First-principles data

When KSe (P63/mmc) is calculated with r2SCAN+D3(BJ) (remark: doubtful), the low-frequency dielectric constant is 6.3.

We ran PBEsol on LiAlS2 (P-4m2) and found that its low-frequency dielectric constant is 6.9.

We ran PBEsol on YScAl2N4 (C2/m) and found that its low-frequency dielectric constant is 36.2.

When Zn3SSeTe (Imm2) is calculated with PBEsol (remark: doubtful), the low-frequency dielectric constant is 10.7.

We ran r²SCAN on KC2N2I (C2/m) and found that its low-frequency dielectric constant is 6.3.

When KHg2InSe4 (I222) is calculated with r²SCAN, the low-frequency dielectric constant is 9.3.

We ran r2SCAN+D3(BJ) on LiInO2 (I-42d) and found that its low-frequency dielectric constant is 7.7.

We ran PBEsol on PdPbF6 (R-3) (-2% biaxial strain in the (0001) plane) and found that its low-frequency dielectric constant is 9.9.

We ran r²SCAN on Li2CdThTe4 (P2/m) and found that its low-frequency dielectric constant is 42.7.

When SrPtTeO6 (P312) is calculated with r²SCAN, the low-frequency dielectric constant is 8.7.

We ran PBEsol on Bi2O2S (Pnnm) (under 8 GPa pressure) (remark: doubtful) and found that its low-frequency dielectric constant is 71.2.

When K3HCl2 (P-3m1) (-0.75% strain applied along the [11-20] axis) is calculated with PBEsol, the low-frequency dielectric constant is 6.2.